Simulation summary

| Formula | Space group | System | Method | Remark | Result |
|---|---|---|---|---|---|
| Mn2IrCo2PdGa2 | P-4m2 | -1.2% biaxial strain in the (001) plane | r²SCAN | - | magnetic moment 1.19 μB/atom |
| Fe2Mn3Pt2Ni intermetallic | Pmm2 | - | GGA-PBEsol | - | magnetic moment 1.62 μB/atom |
| ordered Cd0.125Mg0.875S0.75Se0.25 | P3m1 | - | MACE-MPA-0 (machine-learned potential) | - | lowest optical phonon frequency at Γ (imaginary shown as negative) 26.45 cm^-1 |
| Ag2SeSiTe3Zn | Cm | - | PET-MAD-S 1.6+D3(BJ) (machine-learned potential) | - | arithmetic mean of the Voigt and Reuss shear moduli 16.91 GPa; aggregate Young's modulus Y (VRH) 45.59 GPa; Poisson's ratio (Hill) 0.348; longitudinal sound speed in the polycrystalline material 3.551 km/s; transverse wave speed c_T in a polycrystalline solid 1.715 km/s; Debye characteristic temperature from elastic data 189.4 K |
| Pd2In3 intermetallic | P-3m1 | (0001) in-plane biaxial strain of +2.4%, no out-of-plane cell relaxation | r²SCAN | - | reflectance at 589 nm 60.10 %; index of refraction n for 589 nm light 2.922; extinction coefficient κ (λ = 589 nm) 3.729; index of refraction n for 193 nm light 1.177; extinction coefficient κ (λ = 193 nm) 1.875 |
| TaC2 | P6/mmm | - | LDA | - | electronic DOS in a window of about ±0.2 eV centered on the Fermi energy 0.446 states/eV per atom; mean magnitude of the group velocity on the Fermi surface 8.071 10⁵ m/s |
| platinum manganese oxide PtMnO2 | R-3m | - | GGA-PBEsol | doubtful; without LO-TO splitting | maximum zone-center phonon frequency (no LO-TO splitting) 688 cm^-1 |
| Hf5Mn4Co intermetallic | P4/mmm | fixed Hf5Ru4Co cell | r²SCAN | - | electronic DOS in a window of about ±0.2 eV centered on the Fermi energy 1.155 states/eV per atom; spin polarization near E_F -51.96 %; maximum site-projected spin moment 2.964 μB |
| GeS2Sc2Te2 | Imm2 | - | PET-MAD-S 1.6 (machine-learned potential) | - | average volume per atom 25.2 Å³ per atom |
| CsAsH | C2/m | - | r²SCAN | - | cell length a 12.16 angstrom; unit-cell edge length b 5.702 angstrom; c-axis lattice parameter 5.136 angstrom; volumetric mass density 3.897 g cm⁻³; mean nearest-neighbour distance 2.064 angstrom; β angle of the conventional unit cell 91.24 degrees |
| tantalum tin oxide Ta3SnO8 | P2 | - | PET-OMat-S (machine-learned potential) | - | lowest optical phonon frequency at Γ (imaginary shown as negative) 88.87 cm^-1 |
| TiIr4Al3 intermetallic | P4/mmm | - | PET-OMat-S (machine-learned potential) | - | average volume per atom 14.2 Å³ per atom |